Task: estimate the r2SCAN meta-GGA result for CoMoTi2 (No. 225).
Answer: plasma frequency 5.09 eV, rms Fermi velocity 3.72 ×10⁵ m/s, resistivity times mean free path 8.67 ×10⁻¹⁶ Ω m² and spin polarisation of current 0.0 %

Q: What does r2SCAN meta-GGA give for In2Au (No. 12)?
A: The plasma frequency is 6.66 eV, the rms Fermi velocity is 11.1 ×10⁵ m/s, the resistivity times mean free path is 13.0 ×10⁻¹⁶ Ω m², the lowest plasma frequency is 5.52 eV, the highest plasma frequency is 7.20 eV and the resistivity times mean free path along best axis is 11.3 ×10⁻¹⁶ Ω m².

Task: estimate the r2SCAN meta-GGA result for IrRh2Cr (No. 123).
Answer: plasma frequency 6.76 eV, rms Fermi velocity 5.03 ×10⁵ m/s, resistivity times mean free path 6.01 ×10⁻¹⁶ Ω m², lowest plasma frequency 6.75 eV, highest plasma frequency 6.77 eV and resistivity times mean free path along best axis 5.99 ×10⁻¹⁶ Ω m²

Task: estimate the r2SCAN meta-GGA result for Zn2CuPd3 (No. 65).
Answer: plasma frequency 5.50 eV, rms Fermi velocity 7.43 ×10⁵ m/s, resistivity times mean free path 13.7 ×10⁻¹⁶ Ω m², lowest plasma frequency 5.32 eV, highest plasma frequency 5.60 eV and resistivity times mean free path along best axis 12.2 ×10⁻¹⁶ Ω m²

Q: What does r2SCAN meta-GGA give for Ag3IF3 (No. 12)?
A: The plasma frequency is 2.08 eV, the rms Fermi velocity is 2.09 ×10⁵ m/s, the resistivity times mean free path is 28.5 ×10⁻¹⁶ Ω m², the lowest plasma frequency is 0.33 eV, the highest plasma frequency is 3.37 eV and the resistivity times mean free path along best axis is 12.1 ×10⁻¹⁶ Ω m².

Q: What does r2SCAN meta-GGA give for TiYGe (No. 139)?
A: The plasma frequency is 2.58 eV, the rms Fermi velocity is 3.43 ×10⁵ m/s, the resistivity times mean free path is 27.8 ×10⁻¹⁶ Ω m², the lowest plasma frequency is 1.77 eV, the highest plasma frequency is 2.91 eV and the resistivity times mean free path along best axis is 21.9 ×10⁻¹⁶ Ω m².

Task: estimate the r2SCAN meta-GGA result for Al3ZnIr4 (No. 166).
Answer: plasma frequency 5.64 eV, rms Fermi velocity 10.9 ×10⁵ m/s, resistivity times mean free path 17.3 ×10⁻¹⁶ Ω m², lowest plasma frequency 5.25 eV, highest plasma frequency 5.82 eV and resistivity times mean free path along best axis 16.2 ×10⁻¹⁶ Ω m²

Task: estimate the r²SCAN+rVV10 result for BiLa6P2Se3 (No. 12).
Answer: plasma frequency 3.09 eV, rms Fermi velocity 5.26 ×10⁵ m/s, resistivity times mean free path 28.5 ×10⁻¹⁶ Ω m², lowest plasma frequency 2.54 eV, highest plasma frequency 3.34 eV and resistivity times mean free path along best axis 24.6 ×10⁻¹⁶ Ω m²

Q: What does r2SCAN meta-GGA give for CrV12 (No. 166)?
A: The plasma frequency is 2.48 eV, the rms Fermi velocity is 2.19 ×10⁵ m/s, the resistivity times mean free path is 20.1 ×10⁻¹⁶ Ω m², the lowest plasma frequency is 2.41 eV, the highest plasma frequency is 2.63 eV and the resistivity times mean free path along best axis is 18.1 ×10⁻¹⁶ Ω m².

Q: What does r2SCAN meta-GGA give for Ga8AuPd2 (No. 12)?
A: The plasma frequency is 5.26 eV, the rms Fermi velocity is 10.3 ×10⁵ m/s, the resistivity times mean free path is 19.2 ×10⁻¹⁶ Ω m², the lowest plasma frequency is 4.12 eV, the highest plasma frequency is 5.88 eV and the resistivity times mean free path along best axis is 16.1 ×10⁻¹⁶ Ω m².

Task: estimate the r2SCAN meta-GGA result for RuLiAs (No. 129).
Answer: plasma frequency 3.14 eV, rms Fermi velocity 4.45 ×10⁵ m/s, resistivity times mean free path 23.2 ×10⁻¹⁶ Ω m², lowest plasma frequency 1.02 eV, highest plasma frequency 3.78 eV and resistivity times mean free path along best axis 16.0 ×10⁻¹⁶ Ω m²

Task: estimate the r2SCAN meta-GGA result for In2CuPd4La (No. 166).
Answer: plasma frequency 4.68 eV, rms Fermi velocity 5.81 ×10⁵ m/s, resistivity times mean free path 14.3 ×10⁻¹⁶ Ω m², lowest plasma frequency 3.72 eV, highest plasma frequency 5.10 eV and resistivity times mean free path along best axis 12.0 ×10⁻¹⁶ Ω m²